Computed values

compound  space group  case  method  result
CoPtW2P4  P-3m1  -  HSE06  density of states within about 0.2 eV of the Fermi level 0.231 states/eV per atom
TaAu4  I4/m  -  optB88-vdW  density of states within about 0.2 eV of the Fermi level 0.743 states/eV per atom
HfInZn  P4/nmm, No. 129  -  vdW-DF-cx  density of states within about 0.2 eV of the Fermi level 0.552 states/eV per atom
ZrIrCoAl  F-43m, No. 216  -1.2% biaxial strain in the (001) plane  HSE06  density of states within about 0.2 eV of the Fermi level 0.203 states/eV per atom; spin polarisation near the Fermi level 100 %; largest spin moment on one atom 1.601 μB; energy relative to the unstrained cell 3.299 meV/atom; mean in-plane stress, positive in tension -2.933 GPa
YAuZnIn  F-43m, No. 216  -  HSE06  density of states within about 0.2 eV of the Fermi level 0.294 states/eV per atom; mean Fermi velocity 10.07 10⁵ m/s
TiIr  Cmmm, No. 65  -1.5% biaxial strain in the (001) plane  vdW-DF-C09  density of states within about 0.2 eV of the Fermi level 0.770 states/eV per atom; mean Fermi velocity 3.786 10⁵ m/s; energy relative to the unstrained cell 9.726 meV/atom; mean in-plane stress, positive in tension -7.250 GPa
B19 VPt  -  -  vdW-DF3-opt2  density of states within about 0.2 eV of the Fermi level 0.964 states/eV per atom; mean Fermi velocity 3.345 10⁵ m/s
HfTiIr4Zn2  P4/mmm, No. 123  -  r2SCAN+SOC  density of states within about 0.2 eV of the Fermi level 0.110 states/eV per atom
Heusler ZrRu2Sn  -  -1% biaxial strain in the (001) plane  rev-vdW-DF2  density of states within about 0.2 eV of the Fermi level 0.114 states/eV per atom; energy relative to the unstrained cell 3.870 meV/atom; mean in-plane stress, positive in tension -3.678 GPa
HfZrMn4  F-43m  -  AM05  density of states within about 0.2 eV of the Fermi level 1.095 states/eV per atom; spin polarisation near the Fermi level 36.65 %; largest spin moment on one atom 0.770 μB
Fe2GaV  Fm-3m  -2.25% biaxial strain in the (001) plane  PBEsol  density of states within about 0.2 eV of the Fermi level 0.217 states/eV per atom; mean Fermi velocity 2.019 10⁵ m/s; energy relative to the unstrained cell 16.14 meV/atom; mean in-plane stress, positive in tension -10.29 GPa
Nb2MoZn  P4/mmm, No. 123  -2.25% uniaxial strain along [110], other dimensions held  BEEF-vdW  density of states within about 0.2 eV of the Fermi level 0.505 states/eV per atom; energy relative to the unstrained cell 8.512 meV/atom; uniaxial stress, positive in tension -6.961 GPa